{"compound": "silicon (100)-(2×1) surface, dimer dangling bonds each saturated by one H", "system": "reaction Si-H* + HfBr4 → Si-HfBr3* + HBr (ligand exchange on a hydrogen-ended surface), 1.18 nm² cell", "method": "r²SCAN+rVV10", "remark": "not checked against measurements", "precursor-state adsorption energy before reaction (negative = bound) [eV]": -0.46, "energy change on going from the separated reactants to the separated products [eV]": 1.41, "reaction energy from separated reactants to adsorbed products, before desorption [eV]": 1.02, "ΔE_des of the gaseous product [eV]": 0.39}
{"compound": "amorphous SiO2 (4.1 OH/nm²)", "system": "etch step (*O)3Si(OH) + HF(g) → (*O)2SiF(OH) + *OH (HF breaking the Si-O back bond, with a neighbouring group of the surface as the proton's relay), at a site where one Si atom starts bonded to O at 1.60, O at 1.63, O at 1.64, O at 1.64 Å, 1.45 nm² cell", "method": "ωB97M-V//r²SCAN+rVV10 with a CCSD(T) cluster correction", "remark": "not checked against measurements; one patch of a glass that a learned potential made; one site of one small amorphous model; the surface is metastable, as it has a lower form", "adsorption energy of the unreacted molecule (negative = exothermic) [eV]": -0.57}
{"compound": "2×1-reconstructed clean Ge(001)", "system": "reaction GeH4(g) → GeH3* + H* (dissociative adsorption; GeH3 goes to the Ge atom and H to the Si atom) at the two atoms of one dimer (bare Ge and bare Si), 2.56 nm² cell", "method": "HSE06-D3(BJ)//r²SCAN+rVV10", "remark": "not checked against measurements", "precursor-state adsorption energy before reaction (negative = bound) [eV]": -0.55, "overall reaction energy, from the separated reactants to the product [eV]": -2.02}
{"compound": "β-Si3N4(0001) with 6.0 NH2 and 6.0 NH per nm²", "system": "etch step (*N)2(*NH)Si(CF3) + HCl(g) → (*N)2(*NH)SiCl + CHF3(g) (HCl replacing CF3), 1.50 nm² cell", "method": "HSE06-D3(BJ)//r²SCAN+rVV10 with a CCSD(T) cluster correction", "remark": "not checked against measurements", "adsorption energy of the pre-reaction complex (negative if exothermic) [eV]": -0.21, "ΣE(isolated products) − ΣE(isolated reactants) [eV]": -1.34, "reaction energy from separated reactants to adsorbed products [eV]": -1.66, "E_des of the gaseous product [eV]": 0.32}